* interstitial H in non-crystalline SnO2, charge +1, as a hydroxyl whose O is bonded to Sn at 2.00 Å, Sn at 2.06 Å, with the next O 1.49 Å from H: r²SCAN (remark: a learned potential made the glass; this method's wavenumbers just missed their lab check) harmonic O-H stretch wavenumber 2316 cm-1, O-H bond length 1.040 Å, Bader charge of H 0.65 e